formula & symmetry & system & theory & remark & effective mass of electrons [m_0] \\
\hline
BiSbSTe2 & R3m, rhombohedral & - & DFT-LDA & doubtful: the gap is so narrow that the bands may be inverted & 0.13 \\
SnPtS2Se2 & - & two-dimensional crystal & PW91 & - & 0.53 \\
WMoO6 & Fm-3m, cubic & -2.4% biaxial strain in the (001) plane & DFT (PBEsol) & doubtful: the gap is so narrow that the bands may be inverted & 0.21 \\
YSi2NbO8 & I-4, tetragonal & +1.5% biaxial strain in the (100) plane & DFT (PBEsol) & doubtful: the k-points may have missed a band edge, or a crossing of bands & 5.09 \\
Pb2BiVO6 & Amm2 & - & SCAN & - & 0.76 \\
GeSi3 & Cm, monoclinic & +1% uniaxial strain along [100], other dimensions held & DFT-LDA & doubtful & 0.27 \\
SnPbSi2O8 & Imm2, orthorhombic & at 5 GPa & DFT (r2SCAN) & - & 0.27 \\
Tl2LaLuS4 & C2/m, monoclinic & on the lattice of Cs2LaLuS4 & DFT (r2SCAN) & doubtful & 1.31 \\